La2Pd3Ga4Sn (P-4m2, tetragonal), neutral gallium self-interstitial, 30-atom supercell by HSE03 => density of states within about 0.4 eV of the Fermi level 0.381 states/eV per atom
Hf4C3O (Cmmm, orthorhombic), neutral carbon vacancy defect (site 1 of 2), 32 atoms per supercell, pure elements as reference by MS-PBEl (remark: doubtful: it includes the strain energy of another functional's geometry) => formation energy 3.05 eV
Ge7S2Se3Te2 (Cm, monoclinic), arsenic replacing tellurium (site 2 of 2), 1 out of 6 by r²SCAN => calculated gap between filled and empty levels 0.000 eV
Nb2IrPd, (110)-cut slab, thickness of about 8 Å, with substitution of the outermost Nb by Ta by HSE06 => density of states within about 0.2 eV of the Fermi level 0.540 states/eV per atom
SrHg3 (P6_3/mmc, hexagonal) by HSE06 => density of states within about 0.4 eV of the Fermi level 0.448 states/eV per atom
Cr2TaNbC4 (R-3m), W substituting for Nb, 1 in 4 by r²SCAN (remark: doubtful: the cells may differ in a second way, such as a distortion that only some of them made, so their differences needn't come from the stated change) => net spin moment of the cell 16.95 μB
CoCrP2 (P2_1/m, monoclinic), (010)-oriented surface, 7.7 Å thick film by PET-OMat-S (machine-learned potential) => surface energy 1.80 J/m2
LiZnCl3 (C2/m, monoclinic) by r2SCAN+D3(BJ) => formation energy -1.68 eV/atom
ZnSiO3 (Pnc2), (010) surface, 10.8 Å film by r²SCAN => surface energy 0.93 J/m2
AuAg3 (C2/m, monoclinic), (010)-oriented surface, 4.3 Å thick film by r2SCAN+D3(BJ) => density of states within about 0.2 eV of the Fermi level 0.265 states/eV per atom
La3MnGaS7 (P6_3, hexagonal) by PBEsol (remark: not the ground state) => formation energy -1.67 eV/atom
SrNiGe2 (Cmcm, orthorhombic), (001)-oriented surface, 4.2 Å thick film by PBEsol => density of states within about 0.2 eV of the Fermi level 0.776 states/eV per atom
Sr3Cu2O7 (I4/mmm, tetragonal), calcium replacing strontium (9-fold site), 1 out of 12 by HSE06 => density of states within about 0.4 eV of the Fermi level 0.144 states/eV per atom
TbIr3B2 (P6/mmm, hexagonal), sulfur replacing boron, 1 out of 12 by PBEsol => substitution energy 1.21 eV
Zr6B2CS3 (P-1, triclinic), neutral hydrogen in an interstitial position, 36-atom supercell by PBEsol => density of states within about 0.4 eV of the Fermi level 0.329 states/eV per atom
SnSi2As4 (P-42m, tetragonal), indium replacing tin, 1 out of 4 by TM (remark: doubtful: it includes the strain energy of another functional's geometry) => substitution energy 0.27 eV